Computed values

Crystal, Space group, Theory, Theoretical bandgap energy [eV]
AlBNP, P3m1, HSE06@PBE, 2.05